DFT results

Crystal & Symmetry & System & Method & Lowest zone-center optical phonon frequency (negative if imaginary) [cm^-1] \\
\hline
orthorhombic K2 Li2 S4 Ti1 & C222 & - & SevenNet-0 (machine-learned potential) & 25.46 \\
α-VIr & Cmmm & under uniaxial strain of -1.5% in the [100] direction & HSEsol & 132.9 \\